First-principles data

Tl2HfO3 (#11) was studied in HSE, where its calculated minimum direct band gap equals 2.40 eV, its calculated band-gap energy (incl. SOC) equals 1.90 eV and its calculated SOC-corrected minimum direct gap equals 2.25 eV.
Ag11In9 (#10) was studied in r²SCAN, where its (ρλ)_max (worst transport axis) equals 21.1 ×10⁻¹⁶ Ω m².
C13H18BrNO2S (#2) was studied in r2SCAN+rVV10 shifted to the HSE06 gap, where its n(0) equals 1.71, its ε∞ equals 2.92, its n(589 nm) equals 1.74, its optical birefringence (λ → ∞) equals 0.172, its 589 nm birefringence equals 0.194 and its reciprocal dispersive power equals 33.
Hg3HfTe2F6 (#164) was studied in r2SCAN+rVV10 shifted to the HSE06 gap, where its index of refraction at 589 nm for light polarized perpendicular to the c-axis equals 2.51 and its index of refraction for c-polarized light (589 nm) equals 2.37.